{"compound": "hydroxylated monoclinic ZrO2(-111) (bridging OH density 4.5 nm⁻²)", "system": "band of the bend of OH bonded to Hf and Zr (mixed with the bend of OH bonded to Zr; the 3rd highest in wavenumber of 3 such; one mode per cell) at the reacting site after the step O-HfCl3* + H2O → O-HfCl2(OH)* + HCl (earlier: HfCl4 binds at O-H and loses Cl as HCl), 1.3 nm² per periodic cell", "method": "GGA-PBEsol", "remark": "such values missed their lab check in r2SCAN+rVV10; the product may have lower forms", "band position (harmonic approximation) [cm-1]": 629}
{"compound": "(-111)-oriented monoclinic HfO2 with a bare surface", "system": "band of the rock of CH3 bonded to N (mixed with the antisymmetric N-C stretch of CH3 bonded to N; the 3rd highest in wavenumber of 3 such; 5 modes per cell) at the reacting site after the step SiMe2(NMe2)2 → SiMe2(NMe2)* + NMe2*, 1.3 nm² per periodic cell", "method": "rev-vdW-DF2", "remark": "such values missed their lab check in r2SCAN+rVV10; the product may have lower forms", "mean harmonic wavenumber weighted by IR intensity [cm-1]": 1090}
{"compound": "α-cristobalite SiO2(101) with 4.9 single silanols per nm²", "system": "band of the O-H stretch of weakly hydrogen-bonded OH bonded to Si (the lower in wavenumber of 2 such; 2 modes per cell) at the reacting site before the step O-H* + HfCp2Me2 → O-Hf(C5H5)2Me* + CH4, 1.6 nm² cell", "method": "rev-vdW-DF2", "remark": "such values missed their lab check in r2SCAN+rVV10", "mean harmonic wavenumber weighted by IR intensity [cm-1]": 3539}
{"compound": "alpha-Al2O3", "system": "Zn–C defect pair (Zn_Al–C_O), charge +2, C1 symmetry, local vibrational mode: the highest of 2", "method": "r2SCAN meta-GGA", "remark": "its lab check passed, but had no case like this", "harmonic wavenumber ν̃ [cm-1]": 1024, "harmonic vibrational wavenumber after ¹²C → ¹³C isotopic substitution of the defect's C [cm-1]": 998}
{"compound": "bare MgO(100)", "system": "band of the antisymmetric C-H stretch of CH3 bonded to Mg and Si (mixed with the antisymmetric C-H stretch of CH3 bonded to Si; 2 modes per cell) at the reacting site after the step SiMe3(NMe2) → SiMe3* + NMe2*, 1.4 nm² cell", "method": "r2SCAN+rVV10", "remark": "such values missed their lab check in r2SCAN+rVV10; the product may have lower forms", "mean harmonic wavenumber weighted by IR intensity [cm-1]": 3070, "ν_anh (Morse estimate) [cm-1]": 2942, "harmonic frequency with H replaced by D [cm-1]": 2266}
{"compound": "a-InGaZnO4 with 6.9 surface OH sites per nm²", "system": "band of the Mo-O stretch of O bonded to Mo (one mode per cell) at the reacting site after the step O-MoO2Cl* + H2O → O-MoO2(OH)* + HCl (earlier: MoO2Cl2 binds at O-H and loses Cl as HCl), 1.2 nm² per periodic cell", "method": "r2SCAN+rVV10", "remark": "such values missed their lab check in r2SCAN+rVV10; one small patch, and a learned potential made the glass; the product may have lower forms", "band position (harmonic approximation) [cm-1]": 976, "harmonic frequency with H replaced by D [cm-1]": 977}
{"compound": "cubic O3Y2", "system": "Si–Ca defect pair (Si_Y–Ca_Y), charge +1, C1 symmetry, local vibrational mode: the 4th highest of 4, mainly a stretch of O-Si", "method": "r2SCAN meta-GGA", "remark": "its lab check passed, but had no case like this", "harmonic wavenumber ν̃ [cm-1]": 740, "harmonic vibrational frequency with silicon-30 substituted for the defect's silicon-28 atom [cm-1]": 736, "¹⁸O-labelled mode wavenumber in the harmonic approximation (label replacing one ¹⁶O at 1.69 Å from the Si of the defect) [cm-1]": 719}
{"compound": "β-Si3N4(0001) with 6.0 NH2 and 6.0 NH per nm²", "system": "loss peak (mostly the antisymmetric N-H stretch of weakly hydrogen-bonded NH2 bonded to Hf and Si) in the infrared difference spectrum (after less before, reacting groups only, field normal to the surface, 20 cm-1 line width) of the step N-H* + N-HfCl3* → (N)2HfCl2* + HCl (earlier: HfCl4 binds at N-H and loses Cl as HCl), 1.5 nm² cell", "method": "r2SCAN+rVV10", "remark": "such values missed their lab check in r2SCAN+rVV10; the product may have lower forms", "band position (harmonic approximation) [cm-1]": 3560}
{"compound": "cubic AsGa", "system": "S–As defect pair (S_As–As_Ga), charge +1, C3v symmetry, local vibrational mode: the only one, 2-fold degenerate", "method": "PBEsol at r2SCAN's lattice", "harmonic vibrational frequency (64-site supercell, single k-point) [cm-1]": 301}
{"compound": "clean Ru(0001) surface", "system": "band of the symmetric W-F stretch of F bonded to W (one mode per cell) at the reacting site after the step WF5* → WF4* + F* (earlier: WF6 dissociates at its bond to F), 1.0 nm² per periodic cell", "method": "r2SCAN+rVV10", "remark": "such values missed their lab check in r2SCAN+rVV10; the product may have lower forms", "band position (harmonic approximation) [cm-1]": 695}
{"compound": "bare hexagonal-structure La2O3(0001) slab", "system": "band of the umbrella of CH3 bonded to Si (3 modes per cell) at the reacting site after the step SiMe3(NMe2) → SiMe3* + NMe2*, 1.2 nm² per periodic cell", "method": "GGA-PBEsol", "remark": "such values missed their lab check in r2SCAN+rVV10; the product may have lower forms", "mean harmonic wavenumber weighted by IR intensity [cm-1]": 1216}
{"compound": "wurtzite GaN", "system": "F–F defect pair (F_i–F_i), charge -2, Cs symmetry, local vibrational mode: the 2nd highest of 3 found about its light atoms, shared by the defect's F and F, in a phonon gap", "method": "r2SCAN meta-GGA", "remark": "its lab check passed, but had no case like this", "harmonic wavenumber ν̃ [cm-1]": 446, "harmonic vibrational frequency (72-site supercell, single k-point) [cm-1]": 436}
{"compound": "H-terminated Si(100)-(2×1) (one H per dimer atom)", "system": "gain peak (mostly the symmetric C-H stretch of CH3 bonded to O; the higher in wavenumber of 2 such) in the infrared difference spectrum (after less before, reacting groups only, field normal to the surface, 20 cm-1 line width) of the step Si-H* + SiPh(OMe)3 → Si-SiPh(OMe)2* + MeOH, 1.2 nm² per periodic cell", "method": "r2SCAN+rVV10", "remark": "the product may have lower forms", "band position (harmonic approximation) [cm-1]": 2988}
{"compound": "(0001) surface of AlN with three quarters of the outermost aluminum atoms bonded to NH2 and the remainder to NH3", "system": "band of the wag of NH2 bonded to Al (mixed with the torsion of NH2 bonded to Al; the 3rd highest in wavenumber of 4 such; 3 modes per cell), 1.0 nm² per periodic cell", "method": "r2SCAN+rVV10", "remark": "the slab has an unscreened polarization field", "mean harmonic wavenumber weighted by IR intensity [cm-1]": 614}
{"compound": "bare Mo(110)", "system": "band of the B-F stretch of F bonded to B (one mode per cell) at the reacting site before the step F* + BF2* → BF3 (earlier: BF3 dissociates at its bond to F), 1.1 nm² cell", "method": "GGA-PBEsol", "remark": "such values missed their lab check in r2SCAN+rVV10", "band position (harmonic approximation) [cm-1]": 1191}
{"compound": "bare InAs(110)", "system": "band of the rock of CH3 bonded to Si (mixed with the antisymmetric Si-C stretch of CH3 bonded to Si; the 2nd highest in wavenumber of 3 such; 2 modes per cell) at the reacting site after the step SiMe3(NMe2) → SiMe3* + NMe2*, 1.6 nm² per periodic cell", "method": "GGA-PBEsol", "remark": "the product may have lower forms", "mean harmonic wavenumber weighted by IR intensity [cm-1]": 731}